Simulation summary

formula	system	theory	remark	result
an interstitial H2 molecule in amorphous In-Ga-Zn oxide (In:Ga:Zn = 1:3:2)	mean over sites beside voids	r2SCAN + transition-state theory	a learned potential made the glass; not checked against measurements	log10 of the lowest-barrier hop's rate per second (charge 0, H2 moves to another place, at 100 °C) -1.0; log10 of the lowest-barrier hop's rate per second (charge 0, H2 moves to another place, at 250 °C) 2.8; log10 of the lowest-barrier hop's rate per second (charge 0, H2 moves to another place, at 400 °C) 4.9
molecular H$_{2}$ at an interstitial site in a-InGaZnO$_{4}$ with a reduced density of 4.75 g/cm³	mean over sites next to voids	HISS + transition-state theory with r2SCAN prefactors	a learned potential made the glass; not checked against measurements	log10 of the lowest-barrier hop's rate per second (charge 0, from H2 to one H on metal and a hydroxyl, at 100 °C) 6.1; log10 of the lowest-barrier hop's rate per second (charge 0, from H2 to one H on metal and a hydroxyl, at 250 °C) 7.6; log10 of the lowest-barrier hop's rate per second (charge 0, from H2 to one H on metal and a hydroxyl, at 400 °C) 8.4
oxygen vacancy in amorphous In–Zn–O (In:Zn = 2:1)	per-site values, averaged	HISS + transition-state theory with r2SCAN prefactors	a learned potential made the glass; not checked against measurements	log10 of the lowest-barrier hop's rate per second (charge +2, the vacancy moves, at 100 °C) 3.3; log10 of the lowest-barrier hop's rate per second (charge +2, the vacancy moves, at 250 °C) 6.1; log10 of the lowest-barrier hop's rate per second (charge +2, the vacancy moves, at 400 °C) 7.5
H interstitial in amorphous In-Ga-Zn-O (In:Ga:Zn = 1:2:1)	per-site values, averaged	HSE06 (relaxed in HSE06) + transition-state theory with r2SCAN prefactors	a learned potential made the glass; not checked against measurements; in r2SCAN it would probably ionise first at some sites	log10 of the lowest-barrier hop's rate per second (charge -1, H moves among the metals, at 100 °C) 1.6; log10 of the lowest-barrier hop's rate per second (charge -1, H moves among the metals, at 250 °C) 4.9; log10 of the lowest-barrier hop's rate per second (charge -1, H moves among the metals, at 400 °C) 6.7